ordered Hf0.5Zr0.5Ta0.5Nb0.5Se4 in Pm, monoclinic, periodic 2/2 multilayer | rev-vdW-DF2 | energy of formation: -1.06 eV/atom
Cd2Hg2Zn2Se3S3 in Pm, monoclinic, periodic 1/1 multilayer | GGA-PBEsol | energy of formation: -0.47 eV/atom
Ti4CN in I-4m2, tetragonal | PET-OMAD-S (machine-learned potential) | energy of formation: -1.09 eV/atom
HgZnS2 in P3m1 | PBE+D3(BJ) | energy of formation: -0.49 eV/atom
ordered TiTa0.5Nb0.5Cu2 in P4/mmm, tetragonal | r²SCAN | energy of formation: 0.08 eV/atom
Li2VSe2 in Fmm2 | SCAN (remark: doubtful: it includes the strain energy of another functional's geometry) | energy of formation: -0.97 eV/atom
ordered Ta0.5Nb0.5N in P-6m2, hexagonal | GGA-PBE (remark: doubtful: it includes the strain energy of another functional's geometry) | energy of formation: -1.13 eV/atom
CoPt2Ni2 in R3m, rhombohedral | PET-OMat-S (machine-learned potential) | energy of formation: -0.02 eV/atom
NiAs-type CrTe in P63/mmc | r²SCAN (remark: doubtful: it includes the strain energy of another functional's geometry) | energy of formation: -0.30 eV/atom
V3Mn3SnPb in P3m1, trigonal, periodic 2/2 multilayer | GGA-PBEsol | energy of formation: 0.12 eV/atom
HfSnGeSiO8 in I-4, tetragonal, periodic 1/1 multilayer | r²SCAN (remark: doubtful: it includes the strain energy of another functional's geometry) | energy of formation: -2.61 eV/atom
ordered ZrSTe0.5Se0.5 in P3m1, trigonal | optB88-vdW (remark: doubtful: it includes the strain energy of another functional's geometry) | energy of formation: -1.45 eV/atom
Ca4AsPO in P4/mmm, 2 + 2 superlattice | MACE-MPA-0 (machine-learned potential) | energy of formation: -1.73 eV/atom
TaWS2Se2 in Pm, monoclinic | r2SCAN+D3(BJ) | energy of formation: -0.93 eV/atom
MoSeTe, 2D form | r²SCAN (remark: doubtful: it includes the strain energy of another functional's geometry) | energy of formation: -0.49 eV/atom
Ga2Al2AsP2Sb in Pm | LDA (remark: doubtful: it includes the strain energy of another functional's geometry) | energy of formation: -0.33 eV/atom